DFT results

Compound & Space group & Theory & Result \\
\hline
PtCdAg$_3$ & Cm & PET-OMat-S (machine-learned potential) & shear modulus (Hill average) 27.58 GPa; Young's modulus (Hill average) 76.03 GPa; highest zone-centre vibration of the computed cell 151.3 cm⁻¹; energy of mixing from PtAg4 and PtCd4 in the I4/m structure -43.97 meV/atom; Poisson's ratio (Hill average) 0.378; longitudinal speed of sound in a polycrystal 3.457 km/s \\
MgTa2S4 & Pnnm & SOGGA & shear modulus (Hill average) 63.59 GPa; Young's modulus (Hill average) 157.2 GPa; Poisson's ratio (Hill average) 0.236; longitudinal speed of sound in a polycrystal 5.114 km/s; transverse speed of sound in a polycrystal 3.006 km/s; elastic Debye temperature 383.2 K \\